Formula  Symmetry  System  Method  Remark  Substitutional energy [eV]
TiMo<sub>2</sub>Si<sub>2</sub>C<sub>5</sub>  P3m1, no. 156  Si-site Ga (GaSi) (site 1 of 2), 1 out of 8  PBEsol  doubtful: the cell isn't fully relaxed  1.41